Simulation summary

1. anatase TiO2 with 1 La for Ti and 1 V for Ti in 16 formula units, lowest arrangement found, stress-free, space group P1, the ideal anatase cell's axes a ≤ b: DFT-PBEsol (remark: not checked against measurements; includes local shifts around the defects) avg. Ti polar shift ∥ a 0.004 angstrom, mean polar displacement Δ_Ti along b 0.004 angstrom, mean polar displacement Δ_Ti along c 0.049 angstrom
2. pristine Rh(111), ordered monolayer of the alcohol C18H38O (R-OH → RO* + ½ H2, R = octadecyl), coverage 4.02 molecules nm⁻², 1 per surface cell: rev-vdW-DF2 (remark: this kind of calculation missed its lab check; such changes were mostly too negative) overlayer-induced change in work function ΔW -2.04 eV
3. orthorhombic antipolar ZrO2 (space group No. 61, Pbca) containing silicon on 6.25% and tin on 6.25% of its cation sites, stress-free, Zr28Si2Sn2O64 SQS supercell, one configuration: DFT (LDA) (remark: not checked against measurements) shortest pseudocubic lattice parameter 4.963 angstrom, intermediate pseudocubic lattice parameter 5.029 angstrom, longest pseudocubic axis 5.173 angstrom
4. the gas-phase dissociation NiF(iPr-amd)⁻ → NiF⁻ + iPr-amd, iPr-amd: N,N'-diisopropylacetamidinato: ωB97M-V//ωB97X-D3(BJ) (remark: not checked against measurements; a ground state's spin is unsure; an electronic state is unsure) ΔE of dissociation at 0 K 3.55 eV
5. β-ZrF4(100) with one added ZrF4 unit, reaction Zr* + 4 F* + 4 SiBr4(g) → ZrBr4(g) + 4 SiFBr3(g) at the added Zr atom (originally bonded to 6 F), lateral cell area of 1.54 nm²: RPBE//r2SCAN+rVV10 (remark: r2SCAN+rVV10 missed its lab check on which materials etch) overall energy of reaction per atom etched -1.10 eV
6. amorphous ternary oxide containing gallium and zinc in a mole ratio of 1 to 5, Zn atom (bonded to 4 O and 1 H; to 4 O without the defect; 1.68 Å from the defect) at interstitial H (charge -1; as H on metal; nearest metals Zn at 1.7 Å, Zn at 1.7 Å, Ga at 2.9 Å, Zn at 3.2 Å and Zn at 3.2 Å): DFT-r2SCAN (remark: not checked against measurements; a learned potential made the glass; usually not the lowest form at this charge; without the cell's charged background, about 0.2 eV higher per unit of positive charge; with the core hole its sign may differ) initial-state Zn 1s binding energy relative to the average for zinc in the defect-free film 0.38 eV, initial-state chemical shift of the Zn 1s XPS binding energy from the same atom's defect-free value -0.43 eV
7. rock-salt MgO, complex formed by a Mg vacancy and a Li atom occupying a Mg lattice site, at the energy minimum of the migration path: DFT-HSE06 (remark: the pair may not be bound; a rival form or path lies close; not checked against measurements) algebraically smallest eigenvalue of Pij, the elastic dipole tensor, in the -3 charge state with EF at the valence-band edge (positive if the crystal expands) 5.6 eV, intermediate principal value of the elastic dipole tensor (positive = expansive) for charge state -3, Fermi level at the VBM 8.3 eV, P1 in the -3 charge state for EF = Ev (elastic dipole principal values ordered P1 ≥ P2 ≥ P3, positive for dilatation of the crystal) 8.3 eV
8. W(110), with half a layer of O in threefold hollows (2×1), surface W atom (bonded to 2 O and 10 W, and to S of the adsorbate; 1.2 Å below the adsorbate-free surface's top heavy atom) beside the adsorbed product of the step H2S → SH* + H* (H2S dissociates at a bond to H), coverage 0.88 per nm²: PBEsol ΔSCF on r2SCAN+rVV10 geometries (remark: its lab check passed, but had no case like this; the product may have lower forms) BE(W 4f7/2) relative to the Fermi edge with single-line experimental calibration 31.73 eV, W 4f7/2 CLS relative to the substrate component 0.34 eV
9. hydroxylated monoclinic HfO2(-111) with 2.3 terminal and 2.3 bridging OH/nm², reaction O-H* + VCl4 → O-VCl3* + HCl (first ligand exchange), 1.31 nm² slab cell: RPBE//r2SCAN+rVV10 (remark: not checked against measurements; other bonds change too) energy change on going from the separated reactants to the separated products 0.17 eV, energy of the adsorbed products relative to the separated reactants, before desorption 0.23 eV, energy needed to release the adsorbed product into the gas phase -0.06 eV
10. cubic BN (F-43m) with O on 6.25% of the N sites (5.3×10²¹ cm⁻³), periodic array of neutral dopants, at the undoped r2SCAN lattice, no spin-orbit coupling: LAK on r2SCAN geometries (remark: not checked against measurements; the mass is rough, as the band is strongly mixed) v_doped/v_undoped (band velocity at the Fermi surface, supercell folding corrected) 1.01
11. lone Fe adatom at a square-microfaceted A step on Ir(111): DFT-PBEsol (remark: the same calculation in r2SCAN+rVV10 missed its lab check on metal adatoms) step-foot adsorption energy, E_ads = E(slab+atom) − E(slab) − E(atom) -6.150 eV
12. Ta3N5 in Cmcm, Pt atom occupying a Ta lattice site, Wyckoff position 8f, coordinated by 6 N at 2.09 Å on average: DFT-r2SCAN Bader charge of the Pt atom in charge state +3 0.99 e, Bader charge of the Pt atom in charge state -1 1.21 e, Bader charge of the Pt atom in charge state -3 0.62 e
13. elementary step NH2(ads) + O(ads) → NH(ads) + OH(ads) on the Al-terminated (100) surface of NiAl: optB88-vdW//rev-vdW-DF2 (remark: not checked against measurements) ΔEr (each adsorbed species calculated separately) 0.77 eV
14. AlOs in Pm-3m, Li atom occupying an Al lattice site, chemical-potential range limited by precipitation of the pure elements or by vacancies forming spontaneously, without other compounds as competing phases: DFT-r2SCAN (remark: not checked against measurements) heat of solution of bulk lithium at the Os-rich limit 1.56 eV, heat of solution of bulk lithium at the Al-rich limit 2.45 eV
15. Ga_As near the Al2O3/cation-terminated In0.5Ga0.5As(001) interface, at a depth of 0.7 Å in In0.5Ga0.5As from interface 2 with Al2O3, bottom In0.5Ga0.5As(001) face with cation termination, site with bonds to 2 Ga and 2 In: HISS (remark: one site in one model; one charge is only metastable; its depth differs with its charge; the same calculation in HSE06 missed its lab check) (-1/-2) charge transition level above the VBM of In0.5Ga0.5As 0.89 eV
16. TiSi in Pnma, unsupported 2.93-nm-thick nanosheet with (100) faces, made, 36 atomic layers thick, Ti surface and Si subsurface layers on each side, 0.86 Å apart before relaxation: PBEsol on rescaled r2SCAN geometries (remark: not checked against measurements) per-atom excess energy E_exc vs. bulk (0 K) 0.163 eV/atom, (E − E_bulk)/A at 0 K (A the nominal surface area) 2.62 J/m2
17. otherwise clean GaSb(110) surface, reaction H* + H* → H2(g) (recombinative desorption) at two bonded surface atoms (Ga-H and Sb-H), 1.58 nm² slab cell: r2SCAN+rVV10 (remark: not checked against measurements) overall reaction energy, products separated -0.02 eV, pre-desorption reaction energy (to adsorbed products) -0.09 eV, energy needed to release the adsorbed product into the gas phase 0.07 eV
18. an O vacancy with added N near the interface of amorphous HfO2 on amorphous In2O3, 2.0 Å into the amorphous HfO2 from interface 1: HISS (remark: one site in one model; a lower state of another sort isn't counted; a lower structure may be missing; the defect moves or rebonds away from this site; includes a wider rearrangement of the stack; not checked against measurements) energy gain on capture of a free N atom (positive if bound), Fermi level at the centre of the a-In2O3 gap 4.68 eV
19. bare a-Al2O3 surface, surface Al atom (bonded to 4 O, and to P of the adsorbate; 1.2 Å below the adsorbate-free surface's top heavy atom) beside intact adsorbed PH3, at a coverage of 0.90/nm²: PBEsol ΔSCF on r2SCAN+rVV10 geometries (remark: its lab check passed, but had no case like this; one small patch, and a learned potential made the glass) Al 2p3/2 CLS relative to the substrate component 0.22 eV
20. reaction Ru(Me-amd)2(CO)2* → Ru(Me-amd)(CO)2* + Me-amd* on Ru(0001) precovered with 10.1 H per nm², 1.59 nm² cell, Me-amd: N,N'-dimethylacetamidinate: harmonic transition-state theory on rev-vdW-DF2 (remark: this method missed its lab check on clean surfaces' barriers; the search may have missed a lower arrangement of the layer; may be too fast, as any rise to the separated fragments isn't counted) log₁₀ of the forward rate constant kf (s⁻¹) at 200 °C 10.0
21. ZrSSe-on-HfSe2 bilayer, with the ZrSSe layer ordered S-Zr-Se upward, going from AbC AcB to AbC BaC stacking by sliding, stacking order: bottom → top, anions: uppercase, in-plane lattices: strained to match: r2SCAN+rVV10 (remark: not checked against measurements) binding energy between the layers in the AbC BaC stacking 16.29 meV Å⁻², sliding barrier out of AbC BaC stacking 13.82 meV per unit cell, sliding barrier per unit area out of AbC BaC stacking 1.140 meV Å⁻², sliding barrier out of AbC AcB stacking 11.10 meV per unit cell, theoretical interlayer shear strength, sliding out of AbC BaC stacking 255 MPa
22. In0.5Ga0.5P(001)-(2×2), H-covered, reaction Ga(C2H5)3(g) + H* → Ga(C2H5)2* + C2H6(g) (exchange with a surface group; the molecule's C atom bonds to the surface group's H atom, and the rest of the molecule stays on the surface) at a surface P atom, one hydrogen bonded to each dimer, in-plane cell area 1.28 nm²: r2SCAN+rVV10 (remark: not checked against measurements; one random arrangement of the alloy) binding energy before reaction (negative if bound) -1.32 eV, energy change on going from the separated reactants to the separated products -1.24 eV, energy of the adsorbed products relative to the separated reactants, before desorption -1.59 eV, energy needed to release the adsorbed product into the gas phase 0.35 eV
23. gas-phase dissociation MoCl4(OMe) → MoCl4 + OCH3: CCSD(T)//ωB97X-D3(BJ) (remark: not checked against measurements; some of this molecule's thresholds have a large triples correction) energy required to break the bond at T = 0 K 2.42 eV
24. amorphous ternary oxide containing indium and gallium in a mole ratio of 3 to 1, Ga atom (bonded to 5 O; to 4 O without the defect; 3.21 Å from the defect) at an O vacancy (charge +2; the missing O was bonded to 2 In and 1 Ga; nearest metals In at 2.3 Å, Ga at 2.3 Å, In at 2.4 Å, Ga at 3.2 Å and In at 3.4 Å): LAK on r2SCAN geometries (remark: such values missed their lab check; a learned potential made the glass; includes a lasting rearrangement of the glass) ⁷¹Ga quadrupolar coupling constant C_Q -9.1 MHz